Calculated properties

monoclinic S3Ta [P2_1/m] was studied in G0W0@r2SCAN, where its Fermi-level band narrowing in r2SCAN-based single-shot GW equals -9 %, its occupied bandwidth from G₀W₀ on top of r²SCAN equals 8.04 eV and its Fermi-level renormalisation factor Z from single-shot GW on r²SCAN equals 0.657.
monoclinic N3ScTi2 [C2/m] was studied in DFT (PBEsol), where its phonon-limited resistivity along the most conductive direction at room temperature equals 16.32 μΩ cm, its ratio of the resistivity along the least conductive direction to that along the most conductive equals 1.33, its resistivity due to phonon scattering at 77 K, calculated with Ziman's formula equals 1.16 μΩ cm, its temperature coefficient of the phonon-limited resistivity at room temperature equals 0.468 % per K, its Drude relaxation time at room temperature equals 8.4 fs and its ħω_p (PBEsol) equals 5.53 eV.
hexagonal Cs6S4Sc [P6_3mc] was studied in r2SCAN+rVV10, where its density ρ equals 3.74 g/cm^3, its ΔE vs. competing phases equals -23 meV atom⁻¹, its cohesive energy equals 3.40 eV per atom and its total density of states (TDOS) at E_F equals 0.24 per eV per atom.
Ag2AlBS4 [I-4] was studied in r2SCAN meta-GGA, where its density ρ equals 4.26 g/cm^3, its ΔE vs. competing phases equals 29 meV atom⁻¹ and its cohesive energy equals 4.02 eV per atom.
orthorhombic CrSi3V12 [Pmmm] was studied in Meep, on r2SCAN, where its image contrast of the mask's dense lines equals 92.9 % and its best focus (BF) difference between two pitches on the photomask equals 10.1 nm.
ω-Al7Cu2Ir was studied in r2SCAN meta-GGA, where its density ρ equals 5.60 g/cm^3, its ΔE vs. competing phases equals 3 meV atom⁻¹, its cohesive energy equals 4.43 eV per atom and its total density of states (TDOS) at E_F equals 0.23 per eV per atom.
tetragonal O4SnTi [I4_1md] was studied in r2SCAN meta-GGA, where its ion-clamped dielectric constant (r²SCAN) equals 5.36.
rhombohedral Sc2Th [R-3m] was studied in r2SCAN, intrinsic part, bands filled at 300 K, where its SHC for spin along the spin-current direction (r2SCAN) equals 232 ħ/e S/cm and its spin Hall conductivity (r2SCAN) equals 337 ħ/e S/cm.
Within r2SCAN meta-GGA, Ruddlesden-Popper Ba2O4Zr [I4/mmm] is found to have an ion-clamped dielectric constant (r²SCAN) of 4.15.
FeB-type GeZr was studied in r2SCAN+rVV10, where its E_form equals -0.9 eV per atom.
Sb2AsS2 [C2/m] was studied in AMSET without the carriers' screening of phonons (r2SCAN's bands fitted to HSE06's, with spin-orbit coupling), where its n-type Seebeck coefficient S (10¹⁹ cm⁻³, 600 K, AMSET) equals -274 μV K⁻¹, its electron POP scattering rate at 600 K (undoped crystal) equals 121.0 per ps, its ratio of POP to total scattering rate for electrons in the pristine crystal at T = 600 K equals 89 % and its AMSET n-type conductivity at 600 K for n = 10¹⁹ cm⁻³ equals 69 S/cm.
triclinic CdGe2O5 [P-1] was studied in strained cells' stresses (r2SCAN+rVV10), where its longitudinal modulus used as AMSET input equals 240 GPa.
tetragonal Bi5InNa2 [I4/mmm] was studied in r2SCAN+rVV10, where its mean atomic volume equals 29 Å³/atom.
Ba2HfIrO6 [Fm-3m] was studied in r2SCAN meta-GGA, where its E_form equals -2.7 eV per atom.
Within r2SCAN meta-GGA, MgTi5O11 [Cmc21] is found to have a computed band gap of 2.9 eV.
Within strained cells' levels (r2SCAN, without spin-orbit coupling), hexagonal OSeSrZn [P6_3mc] (temperature: 600, bands: hse06, carriers: holes, doping: 19) is found to have a hole deformation potential Ξ_h of 2.6 eV.